| crystal | space group | functional | ⟨ħω_p⟩ [eV] |
|---|---|---|---|
| vanadium dioxide | P42nm | r2SCAN, from the Fermi surface | 2.92 |